Simulation summary

LiBa2CuSb2 in P-6m2 | DFT (PBEsol) (remark: doubtful: two programs disagree under PBEsol) | lattice thermal conductivity at 300 K, averaged over x, y and z: 2.378 W m-1 K-1 | phonon thermal conductivity κph in the plane normal to c at 300 K: 2.542 W m-1 K-1 | lattice contribution to the c-axis thermal conductivity at 300 K: 2.050 W m-1 K-1 | average lattice thermal conductivity of the isotopically pure crystal at 300 K: 2.412 W m-1 K-1
PdNiAs in P-62m | DFT (PBEsol) (remark: without LO-TO splitting) | highest Γ-point phonon frequency: 252 cm⁻¹